Simulation summary

[r2SCAN+rVV10] trigonal Y3P2Se (space group P-3m1): ΔEf = -2.03 eV/atom
[DFT-HSE06] monoclinic Ag4CdSi2S7 (space group Cc): ΔEf = -0.53 eV/atom